DFT results

Formula	System	Functional	Mean bond length of Si (inside a domain) [Å]	Mean bond length of Si (at the wall) [Å]	Mean bond length of Si (at the moving wall's transition state) [Å]
180° domain wall parallel to (21-30) in SiC (wurtzite, P6_3mc)	IDB* wall with one kink per 2.5 unit cells, moving by kink propagation, +2% biaxial strain in the basal plane	r2SCAN+rVV10	1.908	1.900	1.896